{"compound": "Zr4GaN2", "space_group": "P63/mmc", "system": "(20-21) surface", "method": "DFT (r2SCAN)", "work function φ [eV]": 3.51}